Computed values

| Formula | Space group | Functional | Result | experiment |
|---|---|---|---|---|
| CaTiV2O8 | I-4m2 | r2SCAN | volumetric mass density 3.720 g cm⁻³; average nearest-neighbor distance 1.784 Å; a-axis length 6.866 Å; c-axis lattice parameter 6.018 Å; average distance from the Ti site to its 8 nearest neighbors 2.144 Å | - |
| tetragonal TaNb2Pd3 | P4/mmm | PBEsol | volumetric mass density 12.04 g cm⁻³; average nearest-neighbor distance 2.784 Å; a-axis length 2.784 Å; c-axis lattice parameter 12.20 Å; average distance from the Pd site to its 12 nearest neighbors 2.815 Å | - |
| Hg2BC2 | I4/mmm | PBEsol | volumetric mass density 10.74 g cm⁻³; average nearest-neighbor distance 1.839 Å; a-axis length 3.392 Å; c-axis lattice parameter 11.71 Å; average distance from the Hg site to its 5 nearest neighbors 2.465 Å | - |
| orthorhombic NbCrMo | Imma | r2SCAN | volumetric mass density 8.626 g cm⁻³; average nearest-neighbor distance 2.660 Å; a-axis length 5.026 Å; cell length b 5.181 Å; c-axis lattice parameter 7.123 Å; mean separation ⟨d⟩ between chromium and its 6 closest neighbors 2.528 Å | - |
| tetragonal AgCu2GaO4 | I-42m | r2SCAN | volumetric mass density 6.618 g cm⁻³; average nearest-neighbor distance 1.956 Å; a-axis length 5.172 Å; c-axis lattice parameter 6.915 Å; average distance from the Cu site to its 4 nearest neighbors 1.959 Å | - |
| hexagonal NiB2 | P6_3/mmc | r2SCAN | volumetric mass density 5.584 g cm⁻³; average nearest-neighbor distance 1.880 Å; a-axis length 2.910 Å; c-axis lattice parameter 6.512 Å; average distance from the Ni site to its 8 nearest neighbors 2.076 Å | - |
| rock salt SrSe | Fm-3m | PBEsol | volumetric mass density 4.635 g cm⁻³; average nearest-neighbor distance 3.102 Å; a-axis length 6.204 Å; average distance from the Sr site to its 6 nearest neighbors 3.102 Å | density 4.54 g/cm³, a = 6.23 Å (cF8) |
| cubic SrMgTi2O6 | Fm-3m | r2SCAN | volumetric mass density 4.386 g cm⁻³; average nearest-neighbor distance 2.089 Å; a-axis length 7.718 Å; mean separation ⟨d⟩ between strontium and its 12 closest neighbors 2.729 Å; mean separation ⟨d⟩ between magnesium and its 12 closest neighbors 2.729 Å | - |
| cubic CoV | Pm-3m | r2SCAN | volumetric mass density 7.570 g cm⁻³; average nearest-neighbor distance 2.502 Å; a-axis length 2.889 Å; average distance from the Co site to its 8 nearest neighbors 2.502 Å | - |
| cubic Zr2MoPd | Fm-3m | r2SCAN | volumetric mass density 8.714 g cm⁻³; average nearest-neighbor distance 2.877 Å; a-axis length 6.644 Å; average distance from the Zr site to its 8 nearest neighbors 2.877 Å | - |
| hexagonal ReB2 | P6_3/mmc | r2SCAN | volumetric mass density 12.95 g cm⁻³; average nearest-neighbor distance 1.899 Å; a-axis length 2.970 Å; c-axis lattice parameter 13.95 Å; average distance from the Re site to its 10 nearest neighbors 2.332 Å | ReB2 (hexagonal, P63/mmc): density 12.68 g/cm³ (theoretical density from lattice) |
| monoclinic Ca4Au2SbP | P2/m | r2SCAN | volumetric mass density 6.023 g cm⁻³; average nearest-neighbor distance 3.140 Å; a-axis length 5.156 Å; cell length b 5.156 Å; c-axis lattice parameter 7.331 Å; conventional unit cell angle β 90.02 degrees | - |
| rhombohedral Cd6S5Se | R3m | r2SCAN | volumetric mass density 4.874 g cm⁻³; average nearest-neighbor distance 2.554 Å; a-axis length 4.187 Å; c-axis lattice parameter 61.50 Å; average distance from the Cd site to its 4 nearest neighbors 2.564 Å | - |
| TaNbAu2 | P4/mmm | r2SCAN | volumetric mass density 15.98 g cm⁻³; average nearest-neighbor distance 2.886 Å; a-axis length 4.082 Å; c-axis lattice parameter 4.164 Å; average distance from the Au site to its 12 nearest neighbors 2.906 Å | - |
| Ga6PAs2Sb3 | P3m1 | r2SCAN | volumetric mass density 5.269 g cm⁻³; average nearest-neighbor distance 2.492 Å; a-axis length 4.152 Å; c-axis lattice parameter 20.36 Å; average distance from the Ga site to its 4 nearest neighbors 2.545 Å | - |
| tetragonal Ga4BiSb3 | I4mm | rVV10 | volumetric mass density 6.473 g cm⁻³; average nearest-neighbor distance 2.878 Å; a-axis length 6.498 Å; c-axis lattice parameter 10.37 Å; average distance from the Ga site to its 12 nearest neighbors 3.423 Å | - |